DFT results

MnZr₄Si (space group P4/mcc), (100) facet; r2SCAN; WF 4.03 eV
TaNb2N5 (space group C2/m); r²SCANh; volume per atom 12.9 Å³ per atom
Cr2SiO4 (space group Fddd); r²SCAN+U+rVV10; net magnetic moment μ 0.00 μB/atom
Pt₂PdNi₃ (space group P4/mmm); r2SCAN; volume per atom 13.1 Å³ per atom
ScSiCN (space group P63mc); r2SCAN; shear modulus 137 GPa; Young's modulus of elasticity 334 GPa
CoSi (cobalt monosilicide) (space group P2₁/c); r2SCAN; volume per atom 10.5 Å³ per atom
KGaSe2 (space group I-4m2); r2SCAN; ε_elec from r2SCAN 5.23
Al2Te2S (space group Cc); r²SCAN+rVV10; calculated E_g^dir 2.89 eV
Cu₂MnBaGe (space group P4/nmm); r2SCAN; heat of formation -0.21 eV/atom
BaO (barium oxide) (space group P4̄b2); r2SCAN; heat of formation -2.52 eV/atom [expt.: BaO (Fm-3m): formation enthalpy = -2.868 eV/atom]
Ga₂RhV (space group P3̄m1); r2SCAN; heat of formation -0.36 eV/atom
NbTiAg₂S₄ (space group Pc); r²SCAN+rVV10; net magnetic moment μ 0.00 μB/atom